reaction (Cp)* → cyclo[CCHCHCHCH]* + H* on Si-terminated tetragonal MoSi2(112)
functional: harmonic transition-state theory on optB88-vdW//rev-vdW-DF2
remark: the same calculation in rev-vdW-DF2 missed its lab check on barriers; the surface itself rearranges
log10 of the forward rate constant in s⁻¹ (200 °C): -0.5
log10 of the forward rate constant in s⁻¹ (300 °C): 2.1
log10 of the forward rate constant in s⁻¹ (400 °C): 3.9

isomerization of the cyclic adsorbate cyclo[CCCHCHCH]* to ring-opened CCHCHCHC* on Mo(110)
functional: harmonic transition-state theory on optB88-vdW//rev-vdW-DF2
remark: the same calculation in rev-vdW-DF2 missed its lab check on barriers
log10 of the forward rate constant in s⁻¹ (200 °C): 4.9
log10 of the forward rate constant in s⁻¹ (300 °C): 6.3
log10 of the forward rate constant in s⁻¹ (400 °C): 7.4
log10 of the backward rate constant in s⁻¹ (300 °C): 1.5

reaction Ru(cyclo[CCHCHCHCHCH])(chd)* → Ru(chd)* + cyclo[CCHCHCHCHCH]* on Ru/Si-terminated CsCl-type RuSi(110), chd: 1,3-cyclohexadiene
functional: harmonic transition-state theory on r2SCAN+rVV10//rev-vdW-DF2
remark: the same calculation in rev-vdW-DF2 missed its lab check on barriers
log10 of the forward rate constant in s⁻¹ (200 °C): 3.4
log10 of the forward rate constant in s⁻¹ (300 °C): 5.1
log10 of the forward rate constant in s⁻¹ (400 °C): 6.3
log10 of the backward rate constant in s⁻¹ (300 °C, per site at unit coverages): 5.8

the reaction RuH(PF3)3* → RuH(PF3)2* + PF3* on Al-terminated RuAl(100)
functional: harmonic transition-state theory on RPBE//rev-vdW-DF2
remark: only an estimate, as no saddle converged
log10 of the forward rate constant in s⁻¹ (200 °C): 6.3
log10 of the forward rate constant in s⁻¹ (300 °C): 7.5
log10 of the forward rate constant in s⁻¹ (400 °C): 8.4

surface reaction Si₂H₆* + F* → SiH₃SiH₂* + HF* on the Si-terminated NbSi₂(101̄2) surface
functional: harmonic transition-state theory on r2SCAN+rVV10//rev-vdW-DF2
remark: the same calculation in rev-vdW-DF2 missed its lab check on barriers
log10 of the forward rate constant in s⁻¹ (200 °C, per site at unit coverages): -3.4
log10 of the forward rate constant in s⁻¹ (300 °C, per site at unit coverages): -0.4
log10 of the forward rate constant in s⁻¹ (400 °C, per site at unit coverages): 1.8
log10 of the backward rate constant in s⁻¹ (300 °C, per site at unit coverages): 3.6

reaction Ni(tmeda)(C2H5)Cl* → Ni(tmeda)Cl* + C2H5* on Al/Ni-terminated NiAl(110), tmeda: tetramethylethylenediamine
functional: harmonic transition-state theory on RPBE//rev-vdW-DF2
log10 of the forward rate constant in s⁻¹ (200 °C): 0.9
log10 of the forward rate constant in s⁻¹ (300 °C): 3.0
log10 of the forward rate constant in s⁻¹ (400 °C): 4.5
log10 of the backward rate constant in s⁻¹ (300 °C, per site at unit coverages): -1.8

splitting of chemisorbed OSiO into adsorbed SiO and an oxygen adatom on Si-terminated NiSi₂(111)
functional: harmonic transition-state theory on rev-vdW-DF2
remark: this method missed its lab check on barriers
log10 of the forward rate constant in s⁻¹ (200 °C): -6.0
log10 of the forward rate constant in s⁻¹ (300 °C): -2.5
log10 of the forward rate constant in s⁻¹ (400 °C): -0.1
log10 of the backward rate constant in s⁻¹ (300 °C, per site at unit coverages): 8.3

reaction Ru(C6H6)(chd)* + O* → Ru(chd)* + cyclo[CH(O)CHCHCHCHCH]* on Ru(0001), chd: 1,3-cyclohexadiene
functional: harmonic transition-state theory on rev-vdW-DF2
remark: this method missed its lab check on barriers; the path may rise further; only an estimate, as no saddle converged
log10 of the forward rate constant in s⁻¹ (200 °C, per site at unit coverages): 0.4
log10 of the forward rate constant in s⁻¹ (300 °C, per site at unit coverages): 2.5
log10 of the forward rate constant in s⁻¹ (400 °C, per site at unit coverages): 4.0
log10 of the backward rate constant in s⁻¹ (300 °C, per site at unit coverages): -7.0

surface decomposition of Rh(PF₃)* to Rh* + PF₃* over Rh(211)
functional: harmonic transition-state theory on rev-vdW-DF2
remark: this method missed its lab check on barriers; no saddle, as the path falls straight to the products
log10 of the forward rate constant in s⁻¹ (200 °C): 11.3
log10 of the forward rate constant in s⁻¹ (300 °C): 11.5
log10 of the forward rate constant in s⁻¹ (400 °C): 11.6
log10 of the backward rate constant in s⁻¹ (300 °C, per site at unit coverages): 10.9

the reaction CH3C(CH2)NH2* → CH2C(CH2)NH2* + H* on Cu(111)
functional: harmonic transition-state theory on r2SCAN+rVV10//rev-vdW-DF2
remark: the same calculation in rev-vdW-DF2 missed its lab check on barriers
log10 of the forward rate constant in s⁻¹ (200 °C): 2.8
log10 of the forward rate constant in s⁻¹ (300 °C): 4.4
log10 of the forward rate constant in s⁻¹ (400 °C): 5.6
log10 of the backward rate constant in s⁻¹ (300 °C, per site at unit coverages): 5.8
log10 of the reaction probability per collision from the gas (300 °C): -3.1

CoH(PF₂)* → Co(PF₂)* + H* on Al/Co-terminated CoAl(110)
functional: harmonic transition-state theory on r2SCAN+rVV10//rev-vdW-DF2
remark: the same calculation in rev-vdW-DF2 missed its lab check on barriers; the energy of spin polarization is rev-vdW-DF2's; may be too high, as its change with spin is borrowed; the slab's lower magnetic state isn't used
log10 of the forward rate constant in s⁻¹ (200 °C): 12.4
log10 of the forward rate constant in s⁻¹ (300 °C): 12.5
log10 of the forward rate constant in s⁻¹ (400 °C): 12.6
log10 of the backward rate constant in s⁻¹ (300 °C, per site at unit coverages): 11.3

SiF₃CH₃* → CH₃* + SiF₃* on Si-terminated tetragonal WSi₂(112)
functional: harmonic transition-state theory on optB88-vdW//rev-vdW-DF2
remark: the same calculation in rev-vdW-DF2 missed its lab check on barriers
log10 of the forward rate constant in s⁻¹ (200 °C): -4.3
log10 of the forward rate constant in s⁻¹ (300 °C): -1.5
log10 of the forward rate constant in s⁻¹ (400 °C): 0.4
log10 of the backward rate constant in s⁻¹ (300 °C, per site at unit coverages): -9.0
log10 of the reaction probability per collision from the gas (300 °C): -14.0

Hf(NH₂)Cl₄* → Hf(NH₂)Cl₃* + Cl* on Hf/N-terminated HfN(100)
functional: harmonic transition-state theory on RPBE//rev-vdW-DF2
remark: the program warned about an electronic state
log10 of the forward rate constant in s⁻¹ (200 °C): 5.1
log10 of the forward rate constant in s⁻¹ (300 °C): 6.4
log10 of the forward rate constant in s⁻¹ (400 °C): 7.4
log10 of the backward rate constant in s⁻¹ (300 °C, per site at unit coverages): 3.0

the reaction H2* + Br* → HBr* + H* on Si/Ti-terminated C54-TiSi2(131) (axes a < b < c)
functional: harmonic transition-state theory on RPBE//rev-vdW-DF2
remark: DFT didn't follow the whole path
log10 of the forward rate constant in s⁻¹ (200 °C, per site at unit coverages): -8.7
log10 of the forward rate constant in s⁻¹ (300 °C, per site at unit coverages): -4.9
log10 of the forward rate constant in s⁻¹ (400 °C, per site at unit coverages): -2.3

the reaction Zr(N(CH3)2)2(Cp)* → Zr(N(CH3)2)(Cp)* + N(CH3)2* on Si-terminated ZrSi2(021) (axes c < a < b)
functional: harmonic transition-state theory on RPBE//rev-vdW-DF2
remark: the barrier may be far too high, as the path may not begin at the reactant's lowest pose
log10 of the forward rate constant in s⁻¹ (200 °C): 13.0
log10 of the forward rate constant in s⁻¹ (300 °C): 13.1
log10 of the forward rate constant in s⁻¹ (400 °C): 13.1
log10 of the backward rate constant in s⁻¹ (300 °C, per site at unit coverages): 4.3

reaction cyclo[C(CH2CH3)CH2CH2CHCH]* → EtCpH* + H* on Co(0001), EtCpH: 1-ethylcyclopentadiene
functional: harmonic transition-state theory on optB88-vdW//rev-vdW-DF2
remark: the same calculation in rev-vdW-DF2 missed its lab check on barriers
log10 of the forward rate constant in s⁻¹ (200 °C): 10.2
log10 of the forward rate constant in s⁻¹ (300 °C): 10.7
log10 of the forward rate constant in s⁻¹ (400 °C): 11.1
log10 of the backward rate constant in s⁻¹ (300 °C, per site at unit coverages): 7.4

reaction Ti(N(CH3)2)2* + H* → Ti(N(CH3)2)* + HN(CH3)2* on Si/Ti-terminated Ti5Si3(0001)
functional: harmonic transition-state theory on rev-vdW-DF2
remark: this method missed its lab check on barriers; the program warned about an electronic state; the saddle is only one stage's, and another may be higher; DFT didn't follow the whole path
log10 of the forward rate constant in s⁻¹ (200 °C, per site at unit coverages): -9.4
log10 of the forward rate constant in s⁻¹ (300 °C, per site at unit coverages): -5.3
log10 of the forward rate constant in s⁻¹ (400 °C, per site at unit coverages): -2.4
log10 of the backward rate constant in s⁻¹ (300 °C, per site at unit coverages): 9.7

COH(ads) → OH(ads) + C(ads) on mixed-terminated (Co/Si) CoSi(100)
functional: harmonic transition-state theory on r2SCAN+rVV10//rev-vdW-DF2
remark: the same calculation in rev-vdW-DF2 missed its lab check on barriers; the slab's lower magnetic state isn't used
log10 of the forward rate constant in s⁻¹ (200 °C): 2.4
log10 of the forward rate constant in s⁻¹ (300 °C): 4.2
log10 of the forward rate constant in s⁻¹ (400 °C): 5.5

reaction Ir(acac)3* → Ir(CH3C(O)CC(CH3)O)(acac)2* + H* on Ir(111) precovered with 23.6 B per nm², 1.61 nm² cell, acac: acetylacetonate
functional: harmonic transition-state theory on rev-vdW-DF2
remark: this method missed its lab check on clean surfaces' barriers; the search may have missed a lower arrangement of the layer
log10 of the forward rate constant in s⁻¹ (200 °C): -2.1
log10 of the forward rate constant in s⁻¹ (300 °C): 0.6
log10 of the forward rate constant in s⁻¹ (400 °C): 2.4
log10 of the reaction probability per collision from the gas (300 °C): -5.3

reaction Ti(CH3CH(CH3)O)2* → Ti(CH3CH(CH3)O)(CH3C(CH3)O)* + H* on Al-terminated γ-TiAl(110)
functional: harmonic transition-state theory on r2SCAN+rVV10//rev-vdW-DF2
remark: the same calculation in rev-vdW-DF2 missed its lab check on barriers; the energy of spin polarization is rev-vdW-DF2's; the barrier may be too low, as DFT didn't follow the whole path; the slab's lower magnetic state isn't used
log10 of the forward rate constant in s⁻¹ (200 °C): 4.1
log10 of the forward rate constant in s⁻¹ (300 °C): 5.6
log10 of the forward rate constant in s⁻¹ (400 °C): 6.6
log10 of the backward rate constant in s⁻¹ (300 °C, per site at unit coverages): 7.2

elementary step cyclo[C(CHCH₂)CHCHCHCH]* → cyclo[C(CHCH₂)CCHCHCH]* + H* over Si-terminated IrSi(011) (lattice parameters b < a < c)
functional: harmonic transition-state theory on r2SCAN+rVV10//rev-vdW-DF2
remark: the same calculation in rev-vdW-DF2 missed its lab check on barriers
log10 of the forward rate constant in s⁻¹ (200 °C): 0.8
log10 of the forward rate constant in s⁻¹ (300 °C): 3.0
log10 of the forward rate constant in s⁻¹ (400 °C): 4.6
log10 of the backward rate constant in s⁻¹ (300 °C, per site at unit coverages): 0.9

reaction Ti(N(CH3)2)N* → Ti(N(CH3)2)* + N* on N/Ti-terminated TiN(100)
functional: harmonic transition-state theory on r2SCAN+rVV10//rev-vdW-DF2
remark: the same calculation in rev-vdW-DF2 missed its lab check on barriers
log10 of the forward rate constant in s⁻¹ (200 °C): -22.2
log10 of the forward rate constant in s⁻¹ (300 °C): -15.9
log10 of the forward rate constant in s⁻¹ (400 °C): -11.5
log10 of the backward rate constant in s⁻¹ (300 °C, per site at unit coverages): 11.0

the reaction CH2OH* → HCHO* + H* on Pt(111)
functional: harmonic transition-state theory on rev-vdW-DF2
remark: this method missed its lab check on barriers
log10 of the forward rate constant in s⁻¹ (200 °C): 5.5
log10 of the forward rate constant in s⁻¹ (300 °C): 6.6
log10 of the forward rate constant in s⁻¹ (400 °C): 7.4
log10 of the backward rate constant in s⁻¹ (300 °C, per site at unit coverages): 9.6

surface reaction WCl₆_ads → WCl₅_ads + Cl_ads on single-crystal W(110)
functional: harmonic transition-state theory on RPBE//rev-vdW-DF2
remark: it probably has a faster way to split
log10 of the forward rate constant in s⁻¹ (200 °C): 13.0
log10 of the forward rate constant in s⁻¹ (300 °C): 13.1
log10 of the forward rate constant in s⁻¹ (400 °C): 13.0
log10 of the backward rate constant in s⁻¹ (300 °C, per site at unit coverages): -14.2
log10 of the reaction probability per collision from the gas (300 °C): 0.0